PtPd2Si2 (P4/mbm) | MACE-MPA-0 (machine-learned potential) | wavenumber of the lowest-lying optical phonon at the Brillouin zone centre (negative if imaginary): 28.08 1/cm
Ga5AlN6 (Cmmm), +2% biaxial strain in the (001) plane | PBEsol | wavenumber of the lowest-lying optical phonon at the Brillouin zone centre (negative if imaginary): 126.5 1/cm
HfTi3Mo2Pt2 (I4mm) | HSE06 | wavenumber of the lowest-lying optical phonon at the Brillouin zone centre (negative if imaginary): 65.83 1/cm
LiBO2 (C2/c) | r2SCAN+D3(BJ) | wavenumber of the lowest-lying optical phonon at the Brillouin zone centre (negative if imaginary): 151.5 1/cm
SrMgO2 (P3121), keeping the BaMgO2 lattice | r2SCAN+D3(BJ)-ATM | wavenumber of the lowest-lying optical phonon at the Brillouin zone centre (negative if imaginary): 59.76 1/cm | direction-averaged optical dielectric constant: 3.116 | static refractive index n(0) averaged over directions: 1.765 | signed birefringence (nε − nω): 0.014
Rb2Mg2PSb (P4mm) | PBEsol | wavenumber of the lowest-lying optical phonon at the Brillouin zone centre (negative if imaginary): 63.52 1/cm
Nb2PdSi2 (Immm) | HSE03 | wavenumber of the lowest-lying optical phonon at the Brillouin zone centre (negative if imaginary): 105.4 1/cm
ordered Ga0.25Al0.75As (P3m1), keeping the InAl3As4 lattice | GFN1-xTB (tight binding) | wavenumber of the lowest-lying optical phonon at the Brillouin zone centre (negative if imaginary): 42.16 1/cm
Ba2CaH6 (Fm-3m) | vdW-DF3-opt2 | wavenumber of the lowest-lying optical phonon at the Brillouin zone centre (negative if imaginary): -252.8 1/cm
K2S2O5 (P21/m), -2.25% biaxial strain in the (001) plane | PBEsol | wavenumber of the lowest-lying optical phonon at the Brillouin zone centre (negative if imaginary): 48.63 1/cm
Sc2ZnAl3 (R-3m), +1.5% (0001) biaxial strain, out-of-plane dimension fixed | PBEsol | wavenumber of the lowest-lying optical phonon at the Brillouin zone centre (negative if imaginary): 109.9 1/cm
NbC (Cmcm) | PET-OMat-S (machine-learned potential) | wavenumber of the lowest-lying optical phonon at the Brillouin zone centre (negative if imaginary): 175.0 1/cm
Ca2Nb2O7 (Cmc21) | PBEsol | wavenumber of the lowest-lying optical phonon at the Brillouin zone centre (negative if imaginary): 62.02 1/cm | direction-averaged optical dielectric constant: 4.834 | static refractive index n(0) averaged over directions: 2.199 [experiment: Ca2Nb2O7 (phase not stated): refractive index = 2.17 (single crystal, greatest principal value)]
CaBiO3 (R3), pressurized to 10 GPa | r2SCAN+D3(BJ)-ATM | wavenumber of the lowest-lying optical phonon at the Brillouin zone centre (negative if imaginary): 115.8 1/cm | direction-averaged optical dielectric constant: 4.747 | static refractive index n(0) averaged over directions: 2.179
Zn2Ge2P3Sb (C2), -1.2% [010] uniaxial strain | PET-MAD-S 1.6 (machine-learned potential) | wavenumber of the lowest-lying optical phonon at the Brillouin zone centre (negative if imaginary): 82.27 1/cm
Tl2LiYI6 (Fm-3m) | SevenNet-0 (machine-learned potential) | wavenumber of the lowest-lying optical phonon at the Brillouin zone centre (negative if imaginary): -33.73 1/cm